DFT results

According to r²SCAN-L, triclinic Sr₃Al₃N₅ (P1̄) (element: Al) has a mean shielding of ²⁷Al of 493 ppm and a spread of ²⁷Al's shielding between its sites of 6 ppm.
At the r²SCAN-L level, brownmillerite dicalcium aluminate (element: Al) shows a mean shielding of ²⁷Al of 557 ppm and a spread of ²⁷Al's shielding between its sites of 65 ppm.